Computed values

Calculations on substitutional P on the As site in lanthanum diarsenide (LaAs2) [Cc] (4a site at x = 0.32, y = 0.37, z = 0.97, growth conditions giving the lowest defect formation energy) with r²SCAN with HSE06 band edges yield a defect formation energy of the 0 charge state for EF at the valence band edge of 0.09 eV. With r²SCAN+rVV10, we obtain for the (0 1 1) La5P4Se surface [Immm] (Se-terminated, with La beneath) a vacuum work function of 4.07 eV. Calculations on a Nb self-interstitial in Nb2P4O15 [P21] with HSE06 yield a charge-state transition level (2+/+) referenced to the VBM of 3.67 eV, a charge-state transition level (2+/+) under the CBM of 1.67 eV, a charge-state transition level (+/0) referenced to the VBM of 4.08 eV and a charge-state transition level (+/0) under the CBM of 1.26 eV. With r²SCAN with HSE06 band edges, we obtain for Na vacancy in Na2CaZrSi2O7F2 [P21/c] (site 4e at 0.11 0.07 0.12, in the growth that favours it most) (remark: further charges may be stable) a formation energy with the Fermi level at midgap of 0.78 eV. Calculations on the (1 1 1) Cr3Rh surface [Pm-3n] (terminated by half a plane of Rh, with 3 Cr beneath) with r2SCAN yield an outward shift δz of outer Rh atoms with respect to mid-slab of -0.12 Å. Calculations on the (1 0 1) K2HgO2 surface [I4/mmm] (K-terminated, with O beneath, from the bulk band edges) with HSE06 yield an electron affinity (EA) of 0.71 eV. Calculations on substitutional Si on the Al site in CdAlSbTe [R3m] with r²SCAN+rVV10 with HSE06 band edges yield a number of unpaired electrons per defect of charge +1 of 0.00, a number of unpaired electrons per defect of charge 0 of 1 and a number of unpaired electrons per defect of charge -1 of 0.00. With r²SCAN+rVV10, we obtain for a random alloy of Sb0.5Bi0.5 [R-3m] a mean atomic volume of 33.3 Å^3/atom. With r²SCAN+rVV10, we obtain for the (0 1 0) Ca6Sb3P surface [P21/c] (Ca-terminated, with Ca and CaSb beneath) a γ_surf of 0.67 J/m2. With HSE06, we obtain for the H interstitial in niobium dioxide (NbO2) [I41/a] (remark: further charges may be stable) a charge-state transition level (+/-) referenced to the VBM of 1.24 eV and a charge-state transition level (+/-) under the CBM of 0.04 eV. With r²SCAN with HSE06 band edges, we obtain for substitutional Br on the S site in BiRhS [P213] (remark: further charges may be stable) a charge-state transition level (+/0) referenced to the VBM of 0.93 eV and a charge-state transition level (+/0) under the CBM of 0.01 eV. Calculations on substitutional Ni on the Zn site in Zn3BeSe4 [P-43m] with r²SCAN with HSE06 band edges yield an emission FWHM at room temperature for hole capture in charge state -1 of 0.28 eV. Calculations on substitutional N on the S site in Ag2MgSnS4 [I-4] with HSE06 yield a charge-state transition level (0/-) referenced to the VBM of 0.72 eV and a charge-state transition level (0/-) under the CBM of 1.20 eV. With r²SCAN with HSE06 band edges, we obtain for the Cl interstitial in anatase titania [I41/amd] (remark: further charges may be stable) a 0–0 transition energy for hole capture starting from charge state -1 of 2.10 eV, a relaxation energy for hole capture in charge state -1 of 1.18 eV, an avg. phonon energy (h⁺ capture at q = -1) of 44 meV, a lower bound on the Huang–Rhys factor S for hole capture in charge state -1 of 26.9, a ΔEb (classical, nonradiative hole capture, q = -1) of 0.18 eV and an Eem (radiative h⁺ capture, initial charge -1) of 0.92 eV. With r2SCAN, we obtain for the (10-10) BiHfSbO6 surface [P-31c] (terminated by Sb (out of HfSb), with half a plane of O, half a plane of O, Hf (out of HfSb) and Bi2O4 beneath) an outward shift δz of outer Sb atoms with respect to mid-slab of -0.28 Å. With r2SCAN, we obtain for the (10-10) Ca2Co12P7 surface [P-6] (CoP-terminated, with Co beneath and, on the other side, Co-terminated, with P and Ca beneath) a mean specific surface energy of 1.71 J/m2 and an average of the principal surface stresses (mean of both faces, tension positive) of 0.8 N/m. Calculations on a Sr-on-La antisite in Ruddlesden-Popper SrLa2Al2O7 with r²SCAN with HSE06 band edges (remark: further charges may be stable) yield a PL FWHM (300 K, electron capture, initial charge 0) of 0.60 eV. With r2SCAN, we obtain for the (1 0 1) BaZnPF surface [P4/nmm] (P-terminated, with ZnF beneath, from the bulk band edges) an electron affinity (EA) of 3.57 eV. Calculations on P on Si's site next to a vacancy of Hf in HfSiO4 [I41/amd] with HSE06 (remark: P_Si–v_Hf can rearrange into a lower defect; v_Hf(-4) may not be converged) yield a binding energy of the complex for (P_Si-V_Hf)′′′ from P_Si^• + V_Hf′′′′ (energy released on pairing) of 1.72 eV. With HSE06, we obtain for FePd2O6 [P-31m] a calculated monolayer energy gap of 1.94 eV. Calculations on Au_i diffusion in θ-aluminum oxide (-1 charge state) with r2SCAN (remark: In r2SCAN a form with the displaced host atom further from the guest, or the host further rearranged, lies up to 0.5 eV below the lowest compact form) yield a migration barrier Em in the [0 1 0] direction of 0.94 eV, an Em in the (2 0 -1) plane (upper bound) of 3.42 eV and a 3D migration energy Em (upper bound) of 3.51 eV. With r²SCAN with HSE06 band edges, we obtain for Cr on Ge's site in BaGeF6 [R-3m] (remark: Its formation energy is below zero at every Fermi level, so either the crystal takes up this defect in bulk, or a competing phase that would limit it isn't listed) a charge-state transition level (2+/+) referenced to the VBM of 0.31 eV, a charge-state transition level (2+/+) under the CBM of 8.26 eV, a charge-state transition level (+/0) referenced to the VBM of 2.05 eV, a charge-state transition level (+/0) under the CBM of 6.51 eV, a charge-state transition level (0/-) referenced to the VBM of 4.14 eV and a charge-state transition level (0/-) under the CBM of 4.43 eV. With r2SCAN, we obtain for the (1 1 1) KLi3GeO4 surface [P-1] (terminated by 2 Li, with Li beneath, from the bulk band edges) a valence band maximum below the vacuum level of 4.79 eV. Calculations on substitutional S on the F site in yttrium trifluoride (YF3) [P63/m] with r²SCAN with HSE06 band edges (remark: further charges may be stable) yield a charge-state transition level (0/-) referenced to the VBM of 5.21 eV and a charge-state transition level (0/-) under the CBM of 5.22 eV.